First-principles data

CoMnS2 (P-4m2) by rVV10 → elastic stiffness constant C13 23.95 GPa, elastic stiffness constant C33 38.69 GPa, elastic stiffness constant C44 9.72 GPa, isotropic Poisson ratio (VRH) 0.279
Li2BaSrP2 (P-3m1) by DFT-PBEsol → elastic stiffness constant C13 27.24 GPa, elastic stiffness constant C33 66.56 GPa, elastic stiffness constant C44 36.93 GPa, isotropic Poisson ratio (VRH) 0.197, longitudinal wave velocity of the polycrystalline aggregate 5.018 km/s, vt (polycrystal) 3.081 km/s
HgZn4SSe4 (I-4m2) by DFT-PBEsol → elastic stiffness constant C13 54.13 GPa, elastic stiffness constant C33 86.82 GPa, elastic stiffness constant C44 34.98 GPa, isotropic Poisson ratio (VRH) 0.324, longitudinal wave velocity of the polycrystalline aggregate 4.091 km/s, vt (polycrystal) 2.087 km/s
Cu3TaS3Se (R3m) by DFT-PBEsol → elastic stiffness constant C13 31.30 GPa, elastic stiffness constant C33 73.49 GPa, elastic stiffness constant C44 35.52 GPa, isotropic Poisson ratio (VRH) 0.242, longitudinal wave velocity of the polycrystalline aggregate 3.819 km/s, vt (polycrystal) 2.227 km/s
MoRh2W (I4/mmm) by DFT-PBEsol → elastic stiffness constant C13 208.3 GPa, elastic stiffness constant C33 517.7 GPa, elastic stiffness constant C44 206.0 GPa, unscreened plasma energy averaged over polarisation directions 7.185 eV, Drude ħω_p (ab-plane component) 7.325 eV, c-axis unscreened plasma energy 6.895 eV
CoCu5 (P4/mmm) by DFT-PBEsol → elastic stiffness constant C13 150.4 GPa, elastic stiffness constant C33 225.0 GPa, elastic stiffness constant C44 96.87 GPa, maximum atom-resolved spin moment 1.641 Bohr magnetons, isotropic Poisson ratio (VRH) 0.339, longitudinal wave velocity of the polycrystalline aggregate 5.312 km/s
TiPdIrAu (I-4m2) by DFT-PBEsol → elastic stiffness constant C13 193.4 GPa, elastic stiffness constant C33 331.5 GPa, elastic stiffness constant C44 127.5 GPa, unscreened plasma energy averaged over polarisation directions 4.401 eV, Drude ħω_p (ab-plane component) 3.875 eV, c-axis unscreened plasma energy 5.299 eV
CuIr2Ru (P4/mmm) by HSEsol → elastic stiffness constant C13 228.0 GPa, elastic stiffness constant C33 399.0 GPa, elastic stiffness constant C44 200.7 GPa, isotropic Poisson ratio (VRH) 0.258, longitudinal wave velocity of the polycrystalline aggregate 5.665 km/s, vt (polycrystal) 3.235 km/s
Ba2CaSe3 (P-3m1) by DFT (LDA) → elastic stiffness constant C13 36.60 GPa, elastic stiffness constant C33 75.46 GPa, elastic stiffness constant C44 38.90 GPa, isotropic Poisson ratio (VRH) 0.265, longitudinal wave velocity of the polycrystalline aggregate 4.128 km/s, vt (polycrystal) 2.334 km/s
AgZr2Al (P4/mmm) by DFT (LDA) → elastic stiffness constant C13 101.8 GPa, elastic stiffness constant C33 184.2 GPa, elastic stiffness constant C44 88.15 GPa, isotropic Poisson ratio (VRH) 0.309, longitudinal wave velocity of the polycrystalline aggregate 5.163 km/s, vt (polycrystal) 2.713 km/s
Al4GaN5 (I4/m) by DFT-PBEsol → elastic stiffness constant C13 172.7 GPa, elastic stiffness constant C33 429.8 GPa, elastic stiffness constant C44 287.9 GPa, isotropic Poisson ratio (VRH) 0.183, longitudinal wave velocity of the polycrystalline aggregate 10.51 km/s, vt (polycrystal) 6.548 km/s
AgK2O2Rb (I4/mmm) by DFT-PBEsol → elastic stiffness constant C13 19.81 GPa, elastic stiffness constant C33 80.30 GPa, elastic stiffness constant C44 5.25 GPa, isotropic Poisson ratio (VRH) 0.337, longitudinal wave velocity of the polycrystalline aggregate 3.612 km/s, vt (polycrystal) 1.793 km/s
Ba2CaTe3 (P-3m1) by DFT-r2SCAN → elastic stiffness constant C13 23.77 GPa, elastic stiffness constant C33 53.01 GPa, elastic stiffness constant C44 26.61 GPa, isotropic Poisson ratio (VRH) 0.253, longitudinal wave velocity of the polycrystalline aggregate 3.505 km/s, vt (polycrystal) 2.016 km/s
AuMgZn2 (I4/mmm) by DFT-HSE06 → elastic stiffness constant C13 75.04 GPa, elastic stiffness constant C33 101.8 GPa, elastic stiffness constant C44 58.44 GPa, isotropic Poisson ratio (VRH) 0.321, longitudinal wave velocity of the polycrystalline aggregate 3.814 km/s, vt (polycrystal) 1.957 km/s
COZr2 (R-3m) by DFT-PBEsol → elastic stiffness constant C13 143.2 GPa, elastic stiffness constant C33 324.9 GPa, elastic stiffness constant C44 134.6 GPa, unscreened plasma energy averaged over polarisation directions 6.011 eV, Drude ħω_p (ab-plane component) 6.811 eV, c-axis unscreened plasma energy 3.954 eV
CdMg2Se5Zn2 (R3m) by DFT-PBEsol → elastic stiffness constant C13 36.69 GPa, elastic stiffness constant C33 92.83 GPa, elastic stiffness constant C44 14.60 GPa, isotropic Poisson ratio (VRH) 0.348, longitudinal wave velocity of the polycrystalline aggregate 4.133 km/s, vt (polycrystal) 1.993 km/s
Br4CdRb2 (I4/mmm) by DFT-PBEsol → elastic stiffness constant C13 11.29 GPa, elastic stiffness constant C33 33.57 GPa, elastic stiffness constant C44 3.94 GPa, isotropic Poisson ratio (VRH) 0.334, longitudinal wave velocity of the polycrystalline aggregate 2.601 km/s, vt (polycrystal) 1.297 km/s
Au3Zn (P-6m2) by DFT-PBEsol → elastic stiffness constant C13 134.1 GPa, elastic stiffness constant C33 236.7 GPa, elastic stiffness constant C44 36.39 GPa, unscreened plasma energy averaged over polarisation directions 7.636 eV, Drude ħω_p (ab-plane component) 7.672 eV, c-axis unscreened plasma energy 7.564 eV
As2LaRu (R-3m) by DFT-PBEsol → elastic stiffness constant C13 81.35 GPa, elastic stiffness constant C33 144.5 GPa, elastic stiffness constant C44 63.46 GPa, unscreened plasma energy averaged over polarisation directions 4.026 eV, Drude ħω_p (ab-plane component) 4.237 eV, c-axis unscreened plasma energy 3.567 eV
W2MoPd (P4/mmm) by DFT-HSE06 → elastic stiffness constant C13 242.7 GPa, elastic stiffness constant C33 350.6 GPa, elastic stiffness constant C44 104.0 GPa, isotropic Poisson ratio (VRH) 0.362, longitudinal wave velocity of the polycrystalline aggregate 5.124 km/s, vt (polycrystal) 2.384 km/s
Cu2IrZn (I4/mmm) by DFT-PBEsol → elastic stiffness constant C13 182.3 GPa, elastic stiffness constant C33 224.5 GPa, elastic stiffness constant C44 86.70 GPa, unscreened plasma energy averaged over polarisation directions 4.894 eV, Drude ħω_p (ab-plane component) 4.928 eV, c-axis unscreened plasma energy 4.825 eV
O5TeTi3 (P31m) by rVV10 → elastic stiffness constant C13 6.06 GPa, elastic stiffness constant C33 26.62 GPa, elastic stiffness constant C44 2.35 GPa, isotropic Poisson ratio (VRH) 0.283
Ca2H2BrI (P4mm) by DFT-HSE06 → elastic stiffness constant C13 3.03 GPa, elastic stiffness constant C33 4.14 GPa, elastic stiffness constant C44 2.80 GPa, isotropic Poisson ratio (VRH) 0.188, longitudinal wave velocity of the polycrystalline aggregate 2.641 km/s, vt (polycrystal) 1.637 km/s
AlAs3Ga2 (P31m) by DFT-PBEsol → elastic stiffness constant C13 31.76 GPa, elastic stiffness constant C33 151.8 GPa, elastic stiffness constant C44 33.15 GPa, isotropic Poisson ratio (VRH) 0.257, hardness (Vickers, empirical estimate) 6.174 GPa, longitudinal wave velocity of the polycrystalline aggregate 5.117 km/s